Simulation summary

the (11$\bar{2}$0) Ba$_{2}$S$_{6}$ScTa surface (R$\bar{3}$, no. 148) (film 7.1 angstroms in thickness) was studied in WC (remark: doubtful: it includes the strain energy of another functional's geometry), where its E$_{surf}$ equals 0.50 J m-2.

the (110) chalcopyrite CuGaSe$_{2}$ surface (film 3.9 angstroms in thickness) was studied in r2SCAN, where its E$_{surf}$ equals 0.36 J m-2.

the (11$\bar{2}$0) AsBrCd$_{2}$ surface (P3m1, no. 156) (film 4.2 angstroms in thickness) was studied in MACE-MPA-0 (machine-learned potential), where its E$_{surf}$ equals 0.21 J m-2.

Within vdW-DF-C09, the (100) MoTe$_{8}$Zr surface (P422, no. 89) (film 19.4 angstroms in thickness) is found to have an E$_{surf}$ of 0.34 J m-2.

Within PBE, the (11$\bar{2}$0) AgAl$_{3}$CoNi surface (P3m1, no. 156) (film 6.3 angstroms in thickness) is found to have an E$_{surf}$ of 1.28 J m-2.

the (110) CaClPSr surface (P4/mmm, no. 123) (film 15.2 angstroms in thickness) was studied in r2SCAN, where its E$_{surf}$ equals 0.34 J m-2.

Within r2SCAN, the (11$\bar{2}$0) C$_{2}$SiTa surface (P3m1, no. 156) (film 8.0 angstroms in thickness) (remark: doubtful: it includes the strain energy of another functional's geometry) is found to have an E$_{surf}$ of 2.17 J m-2.

Within SevenNet-0 (machine-learned potential), the (100) Mg$_{3}$O$_{5}$Zn$_{2}$ surface (C2/m, no. 12) (film 8.6 angstroms in thickness) is found to have an E$_{surf}$ of 2.30 J m-2.